Simulation summary

Q: What does SevenNet-l3i5 (machine-learned potential) give for WC-type niobium nitride (+3% shear deformation between [11-20] and [1-100])?
A: The strain energy per atom is 4.517 meV/atom and the tangential stress is 4.342 GPa.

Task: estimate the r2SCAN+rVV10 result for trigonal Mg2HgZn3S6 [P3m1, No. 156].
Answer: heat of formation -1.1 eV atom⁻¹